First-principles data

HSE06 with spin–orbit coupling gives an Al0.6875Ga0.3125Sb/GaAs0.0625Sb0.9375 heterostructure, strained to GaSb (001) a conduction-band edge of GaAs0.0625Sb0.9375 above that of Al0.6875Ga0.3125Sb of -0.548 eV, a valence-band edge of Al0.6875Ga0.3125Sb above that of GaAs0.0625Sb0.9375 of -0.288 eV, a calculated band gap Eg of Al0.6875Ga0.3125Sb of 1.335 eV and a calculated band gap Eg of GaAs0.0625Sb0.9375 of 0.500 eV. r2SCAN with HSE06 band edges gives a PtSi contact to Si (111), with N segregated at the interface (remark: this method failed its lab check) an electron Schottky barrier of 0.71 eV and a hole Schottky barrier of 0.41 eV.